DFT results

Formula  Space group  System  Method  Remark  Mean outward shift of the defect site's first shell of neighbours [Å]  Largest shift of a host atom [Å]
Pb2STe  P-1, triclinic  neutral lead vacancy defect (Vac_Pb) (next to 3 S and 3 Te), cell size N_atoms = 32  r2SCAN  -  0.076  0.326
ScTeS  Cmcm, orthorhombic  neutral scandium vacancy defect (Vac_Sc), cell size N_atoms = 36  r2SCAN  -  0.127  0.165
LaY3Te4  Cmmm, orthorhombic  neutral tellurium vacancy defect (Vac_Te) (next to 1 La and 5 Y), cell size N_atoms = 48  r2SCAN  -  -0.381  1.200
Ga2AlBAs4  P-42m, tetragonal  neutral boron antisite on the arsenic site (B_As), cell size N_atoms = 64  r2SCAN  -  -0.287  0.338
Rb2ZrClBr5  I4mm, tetragonal  neutral chlorine antisite on the bromine site (Cl_Br) (1-fold site), cell size N_atoms = 36  r2SCAN  -  -0.069  0.069
LaBiO2Te  I4mm, tetragonal  neutral lanthanum vacancy defect (Vac_La), cell size N_atoms = 25  HSE06  doubtful: the cell, or its vacuum, may be too small for this result  0.075  0.609
KB2TaO6  Pmn21, orthorhombic  neutral potassium vacancy defect (Vac_K), cell size N_atoms = 40  r2SCAN  -  0.176  0.438
LaGa3  P63/mmc  neutral La vacancy, 24-atom cell  r2SCAN  -  -0.136  0.262
Mn3Fe4Co  C2/m, monoclinic  neutral manganese vacancy defect (Vac_Mn) (next to 4 Fe and 4 Mn), cell size N_atoms = 32  r2SCAN  doubtful: the cell may not be fully relaxed  -0.169  0.263
ScAgCuAl  F-43m  neutral Ag-on-Al antisite, 32-atom cell  r2SCAN  -  0.066  0.068
K3TiNb2O9  P-3m1, trigonal  neutral oxygen vacancy defect (Vac_O) (next to 1 Nb and 1 Ti), cell size N_atoms = 30  r2SCAN  -  0.303  0.314
Cs2N3Br  P4/mbm  neutral N vacancy (2-fold site), 24-atom cell  r2SCAN  -  -0.590  0.590
Tl2Cr2PbO8  R-3m, rhombohedral  neutral oxygen vacancy defect (Vac_O) (site 1 of 2), cell size N_atoms = 26  r2SCAN  -  0.366  0.366
In8Te3Se2S3  Cm, monoclinic  neutral tellurium vacancy defect (Vac_Te) (site 1 of 3), cell size N_atoms = 48  r2SCAN  -  -0.501  2.091
Ag2SnSbTe4  P2/m  neutral Sn vacancy, 32-atom cell  r2SCAN  -  0.081  0.185
InGa2Al5N8  Pmm2, orthorhombic  neutral nitrogen vacancy defect (Vac_N) (site 2 of 6), cell size N_atoms = 32  r2SCAN  -  0.006  0.268